Calculated properties

Calculations on the reaction Ti(NH2)Cp2* → TiCp2* + NH2* on N/Ti-terminated TiN(100) with optB88-vdW//rev-vdW-DF2 (remark: the same calculation in rev-vdW-DF2 missed its lab check) yield an Ea from the adsorbed reactant of 1.62 eV. With RPBE//rev-vdW-DF2, we obtain for chd* → cyclo[CH2CHCHCHCHCH]* + H* on Ir(111) with 2.9 PF3 nm⁻² preadsorbed (1.03 nm² cell, chd: 1,3-cyclohexadiene) an Ea from the adsorbed reactant of 0.76 eV and a change in transition-state energy from the clean surface, with both energies relative to the gas of 0.82 eV.